First-principles data

[HSE06] interstitial oxygen near the interface between amorphous Al2O3 and the underlying amorphous InGaZn4O7, 0.7 Å into the amorphous Al2O3 from interface 1, bonded to 1 Al + 3 Zn at charge +1, bonded to 1 Al + 1 Ga + 1 Zn at charge -2, Fermi level at the VBM of amorphous InGaZn4O7, against O2 molecules (remark: one site in one model; the defect moves or rebonds away from this site; not converged with the cell's size; not checked against measurements): E_f (q = 0) = 1.30 eV
[harmonic transition-state theory on optB88-vdW//rev-vdW-DF2] dissociation of adsorbed SiH3CH3 into adsorbed CH3 and SiH3 on Si-terminated NbSi2(10-12) with 16.3 preadsorbed F atoms per nm², simulation cell of 1.53 nm² in the surface plane (remark: the same calculation in rev-vdW-DF2 missed its lab check on clean surfaces' barriers; the surface itself rearranges; it may split as it lands; the layer has a lower arrangement that the search missed; the layer rearranges into a higher form than its reference, and a lower one may exist; may include a further rebuilding of the surface; a lower path, on which other bonds change too, may exist): lg(k_fwd/s⁻¹) at 200 °C = -39.5, lg(k_fwd/s⁻¹) at 300 °C = -30.7, lg(k_fwd/s⁻¹) at 400 °C = -24.5
[transition-state theory on r²SCAN+rVV10] α-cristobalite SiO2(101) with single silanols (one OH per surface Si) at 4.9 per nm², reaction O-Co(C5H5)* + N2H4 → O-Co(NHNH2)* + CpH (co-reactant's ligand exchange; following O-H* + CoCp2 → O-Co(C5H5)* + CpH; the grafted Co is bonded to one O and one OH of the surface), 1.63 nm² slab cell (remark: this method missed its lab check on barriers; a lower path may exist; a spin crossing wasn't calculated; its electronic state is in doubt; the products lie above the transition state; the reference surface isn't in its lowest form): log10 of the reaction rate per free site in s⁻¹ from the gas at 1 Torr and 400 °C = 1.5
[rev-vdW-DF2] bare Ta(110), ordered monolayer of the alcohol C8H18O (R-OH → RO* + ½ H2, R = octyl), 5.21 molecules per nm², 2 per cell (remark: this kind of calculation missed its lab check; such tilts were far too large): mean chain tilt from the substrate normal = 25.5 degrees
[r²SCAN+rVV10] CuAlP2S6 (monolayer, CuInP2S6-type), uniform polarization reversal at fixed lattice, starting with the dipole pointing up, s is the path length over all atoms (remark: not checked against measurements): energy with respect to the initial configuration at s = 0.26 Å = 24.0 meV per 10-atom cell, energy with respect to the initial configuration at s = 0.52 Å = 70.4 meV per 10-atom cell, energy with respect to the initial configuration at s = 0.78 Å = 120.5 meV per 10-atom cell, energy with respect to the initial configuration at s = 1.02 Å = 155.0 meV per 10-atom cell, energy with respect to the initial configuration at s = 1.3 Å = 166.3 meV per 10-atom cell
[RPBE//r²SCAN+rVV10] bare nickel (100) facet, etch step ClF3(g) → Cl (on 4 Ni) + 3 F (each on 2 Ni) (ClF3 breaking its Cl-F bond), lateral cell area of 0.96 nm² (remark: not checked against measurements): E(product) − E(separated reactants) = -8.41 eV
[harmonic transition-state theory on r²SCAN+rVV10//rev-vdW-DF2] reaction Ru(EtCp)(dmpd)* → Ru(cyclo[C(CH2CH3)CCHCHCH])(dmpd)* + H* on Ru(10-15) precovered with 5.9 NH per nm², 1.69 nm² cell, dmpd: 2,4-dimethylpentadienyl (remark: the same calculation in rev-vdW-DF2 missed its lab check on clean surfaces' barriers; the layer rearranges into a higher form than its reference, and a lower one may exist; the search may have missed a lower arrangement of the layer; may be too fast, as any rise to the separated fragments isn't counted): lg(k_fwd/s⁻¹) at 200 °C = 4.9, lg(k_fwd/s⁻¹) at 300 °C = 6.2, lg(k_fwd/s⁻¹) at 400 °C = 7.2, log10(reaction probability per collision from the gas) at 300 °C, site blocking by the layer ignored = 0.0
[DD-PBE0 on HSE06 geometries] diamond cubic Si (space group Fd-3m), Zn on Si's site next to interstitial Na, charge 0, spin 1/2, about Cs symmetry, nucleus: Si with 4 Si at 2.35 to 2.36 Å, 6.05 Å from the atom with the most spin, mean of 2 alike (remark: probably depends on the cell's size; the isotropic part lacks core polarization): isotropic part of the ²⁹Si hyperfine tensor = -5.59 MHz, ²⁹Si anisotropic hyperfine parameter b (with A∥ = a + 2b) = -3.58 MHz
[r2SCAN] W2N (space group I41/amd), freestanding 0.93-nm-diameter nanowire oriented along the [100] direction, modeled as a periodic W16N8 cell of 24 atoms: fraction of bulk bonds broken in the ideal cut (bond cutoff 2.53 Å) = 17 %, fraction of undercoordinated atoms in the ideal bulk-cut structure = 50 %
[r²SCAN+rVV10] a-SnO2, reaction Sn-O + NH3 → Sn-NH2 + H-O of one molecule with one Sn-O bond, in the activated complex formed at one typical 2.07 Å bond, where the attacked Sn has 5 O ligands and the departing O binds 3 Sn at 113° and 128° to that bond (remark: a learned potential made the glass; other bonds change too; the attacked bond doesn't fully break): Bader charge on Sn at the site of attack = 2.58 e, QTAIM charge of the leaving O atom = -1.33 e, partial charge (Bader) on the molecule's N = -1.35 e, Bader effective charge of the H atom that undergoes transfer = 0.65 e
[r²SCAN ΔSCF on r²SCAN+rVV10 geometries] fluorinated wurtzite ZnO(0001), with 5.6 bridging F per nm², surface Zn atom (bonded to 3 O, and to O of the adsorbate; 1.2 Å below the adsorbate-free surface's top heavy atom; one of 2 alike) beside reacted acetic acid (split into C2H3O2 (on Zn) and H (on F)), adsorbate coverage of 0.92 per nm² (remark: its lab check passed, but had no case like this; the slab has an unscreened polarization field; other products may be lower): Zn 2p3/2 final-state shift vs. the substrate line = 0.39 eV
[rev-vdW-DF2] O in place of one Si atom in the top plane of the Si-terminated ZrSi2(021) surface, axes c < a < b, O relaxes off the site: O–Zr NN distance = 2.19 Å